DFT results

PBEsol on r2SCAN geometries predicts that Bi solute in TiB2 (space group P6/mmm) (element-rich limits at μi = μi(pure element) or where a vacancy formation energy reaches zero, other compounds neglected) (remark: the same calculation in r2SCAN missed its lab check; may not be converged with the cell's size; this route is in doubt) has an equilibrium activation energy of diffusion by Ti vacancies, from its most stable site (Ti-rich) of 10.87 eV and an equilibrium activation energy of diffusion by Ti vacancies, from its most stable site (B-rich) of 7.13 eV.